DFT results

When Tl$_{3}$TaS$_{4}$ (I$\bar{4}$3m) is calculated with PET-OMat-S (machine-learned potential) (remark: without LO-TO splitting), the highest phonon wavenumber at q = 0 (without LO–TO splitting) is 411 cm^-1.
We ran HISS on RuGe (P6/mmm) (remark: without LO-TO splitting) and found that its highest phonon wavenumber at q = 0 (without LO–TO splitting) is 318 cm^-1.
When PbZn$_{3}$Se$_{2}$STe (Cm) is calculated with HSE (remark: without LO-TO splitting), the highest phonon wavenumber at q = 0 (without LO–TO splitting) is 273 cm^-1.
We ran WC on TiRuFeGe (F-43m) (remark: without LO-TO splitting) and found that its highest phonon wavenumber at q = 0 (without LO–TO splitting) is 268 cm^-1.
When Ti$_{5}$VC$_{3}$N$_{3}$ (P3m1) is calculated with GGA-PBEsol (remark: without LO-TO splitting), the highest phonon wavenumber at q = 0 (without LO–TO splitting) is 710 cm^-1.
When V$_{4}$GaAlN$_{2}$ (P$\bar{6}$m2) is calculated with GGA-PBEsol (remark: without LO-TO splitting), the highest phonon wavenumber at q = 0 (without LO–TO splitting) is 634 cm^-1.
When NbTaS$_{3}$Te (P3m1) is calculated with rVV10 (remark: without LO-TO splitting), the highest phonon wavenumber at q = 0 (without LO–TO splitting) is 361 cm^-1.
We ran GGA-PBEsol on FeB (P$\bar{6}$m2) (under biaxial strain of +2.25% in the (11$\bar{2}$0) plane) (remark: without LO-TO splitting) and found that its highest phonon wavenumber at q = 0 (without LO–TO splitting) is 616 cm^-1.
We ran PET-OMAD-S (machine-learned potential) on Ti$_{3}$WAl$_{4}$ (C2/m) (remark: without LO-TO splitting) and found that its highest phonon wavenumber at q = 0 (without LO–TO splitting) is 350 cm^-1.
When LaRu (P6$_{3}$/mmc) is calculated with GGA-PBEsol (remark: without LO-TO splitting), the highest phonon wavenumber at q = 0 (without LO–TO splitting) is 291 cm^-1.
We ran r²SCAN on K$_{2}$NaAgF$_{6}$ (Fm$\bar{3}$m) (remark: doubtful: the cells may be in different spin or electronic states, so their differences needn't come from the stated change; without LO-TO splitting) and found that its highest phonon wavenumber at q = 0 (without LO–TO splitting) is 492 cm^-1.
We ran GGA-PBEsol on Ba2LaSbO6 (R-3) (remark: without LO-TO splitting) and found that its highest phonon wavenumber at q = 0 (without LO–TO splitting) is 700 cm^-1.